Calculated properties

bismuth telluride (Bi2Te3), freestanding sheet, under an in-plane biaxial strain of +1% | PBE+D3(BJ) | lowest zone-centre optic mode frequency (negative when imaginary): 40.25 cm^-1
B2NAs in P-4m2, +1% biaxial strain in the (110) plane, other dimensions held | DFT-r2SCAN | lowest zone-centre optic mode frequency (negative when imaginary): 321.4 cm^-1